First-principles data

3C-SiC, B–Al defect pair (BC–AlSi), 3C polytype, charge -1, spin 1/2, about C3v symmetry, nucleus: Si with 3 C at 1.89 to 1.91 Å and 1 B at 1.91 Å, 1.91 Å from the atom with the most spin, mean of 3 alike by hybrid DFT (HSE06) (remark: the isotropic part lacks core polarization) → isotropic hyperfine interaction with the ²⁹Si nucleus 19.8 MHz, axial spin-dipolar term b of the ²⁹Si A-tensor (A∥ = a_iso + 2b) -1.78 MHz
Si, Cu–Ge defect pair (Cu(i)–Ge(Si)), charge 0, spin 1/2, about C2v symmetry, nucleus: Si with 3 Si at 2.35 to 2.38 Å, 1 Ge at 2.44 Å and 1 Cu at 2.45 Å, 2.45 Å from the atom with the most spin, mean of 2 alike by PBEsol on HSE06 geometries (remark: probably depends on the cell's size; the isotropic part lacks core polarization) → isotropic hyperfine interaction with the ²⁹Si nucleus -24.1 MHz, axial spin-dipolar term b of the ²⁹Si A-tensor (A∥ = a_iso + 2b) 0.09 MHz
β-Si3N4, Si–Hf defect pair (SiN–HfSi), charge -2, spin 1/2, on the N site with 3 Si at a mean 1.74 Å, about C1 symmetry, nucleus: Si with 4 N at 1.70 to 1.75 Å, 5.11 Å from the atom with the most spin by hybrid DFT (HSE06) (remark: the isotropic part lacks core polarization) → isotropic hyperfine interaction with the ²⁹Si nucleus -6.14 MHz, axial spin-dipolar term b of the ²⁹Si A-tensor (A∥ = a_iso + 2b) -1.02 MHz